Calculated properties

According to HSE06, Pb3Fe2Te2O12 (Cc, #9) has a net magnetization of 0.00 Bohr magnetons per atom. According to r2SCANh, Ag40SnSi7O32 (Cm, #8) has a net magnetization of 0.00 Bohr magnetons per atom. According to r2SCAN+rVV10, Na2W2O7 (Cmc21, #36) has a net magnetization of 0.00 Bohr magnetons per atom. At the r2SCAN level, Ta2CBi (P63/mmc, #194) shows a net magnetization of 0.00 Bohr magnetons per atom. According to PBEsol, BaCu6As2 (P4/mmm) has a net magnetization of 0.00 Bohr magnetons per atom. According to r2SCAN, PdO2 (P-3m1, #164) has a net magnetization of 0.00 Bohr magnetons per atom. According to r2SCAN, ZnPt(CN)4 (P42/mcm, #132) has a net magnetization of 0.00 Bohr magnetons per atom. At the r2SCAN level, Nd2PtO4 (Cmce, #64) (remark: 4f moments left out) shows a net magnetization of 0.00 Bohr magnetons per atom. At the r2SCANh level, MgHg7Zn24S32 (Cm) shows a net magnetization of 0.00 Bohr magnetons per atom. At the r2SCAN level, Hf2Zr8NiSb5 (I422) shows a net magnetization of 0.00 Bohr magnetons per atom. According to r2SCAN, LiPa3O8 (C2, #5) has a net magnetization of 0.00 Bohr magnetons per atom. According to HSE06+D3, SbAsSe3 (P21/c) has a net magnetization of 0.00 Bohr magnetons per atom. According to r2SCAN+rVV10, BiIn3Te3 (Cm, #8) has a net magnetization of 0.00 Bohr magnetons per atom. According to r2SCAN, La2BiO5 (P21/c) has a net magnetization of 0.00 Bohr magnetons per atom. According to r2SCAN+rVV10, Bi4InS7 (Cm, #8) has a net magnetization of 0.00 Bohr magnetons per atom. At the r2SCAN+rVV10 level, 2H-NbTe2 (remark: the magnetic order is undecided) shows a net magnetization of 0.00 Bohr magnetons per atom. According to r2SCAN, HfTi3O8 (P-1) has a net magnetization of 0.00 Bohr magnetons per atom. At the r2SCAN level, Be26SbSe27 (F-43m, #216) shows a net magnetization of 0.00 Bohr magnetons per atom. At the r2SCAN+rVV10 level, Ge2SiSe6 (Ibam, #72) shows a net magnetization of 0.00 Bohr magnetons per atom. According to r2SCAN+rVV10, Cu2SiTe3 (Imm2) has a net magnetization of 0.00 Bohr magnetons per atom. At the r2SCAN+U level, Cs2Ti5O11 (C2/m, #12) shows a net magnetization of 0.00 Bohr magnetons per atom. At the HSE06 level, Ba3Te4O11 (P-1, #2) shows a net magnetization of 0.00 Bohr magnetons per atom. According to r2SCAN+rVV10, Ba2SrWO6 (C2/m, #12) has a net magnetization of 0.00 Bohr magnetons per atom. According to LDA, Hf3Fe2Si3 (Cmcm, #63) has a net magnetization of 0.00 Bohr magnetons per atom.